SnH6S2Cl6 [P321] by r2SCAN+rVV10 => enthalpy of formation -0.67 eV per atom
Mg2HgZnS4 [No. 121] by r2SCAN => enthalpy of formation -1.12 eV per atom
tribarium silicate (Ba3SiO5) [No. 140] by r2SCAN => enthalpy of formation -3.16 eV per atom
Cd5TeS4 [No. 119] by HSE06+D3 => enthalpy of formation -0.67 eV per atom
UIr3 [Pm-3m] by r2SCAN => enthalpy of formation -0.67 eV per atom
NaCu3TiSe4 [No. 215] by HSE06 => enthalpy of formation -0.85 eV per atom
Sc3Mg4Al [No. 71] by r2SCAN => enthalpy of formation -0.14 eV per atom
Zn2In2S5 [No. 160] by r2SCAN+rVV10 => enthalpy of formation -0.78 eV per atom
Al11O15N [No. 1] by HSE06 => enthalpy of formation -2.98 eV per atom
Ga3AsTeSe2 [No. 8] by rev-vdW-DF2 => enthalpy of formation -0.41 eV per atom
BaCdSbH [P4/nmm] by r2SCAN+rVV10 => enthalpy of formation -0.73 eV per atom
CaPd2Au4 [I4/mmm] by r2SCAN => enthalpy of formation -0.46 eV per atom